Calculations on TaWN2 (tantalum tungsten nitride) (space group Pmm2) with r2SCAN+rVV10 yield a DOS near EF (about ±0.4 eV) of 0.377 states/eV per atom.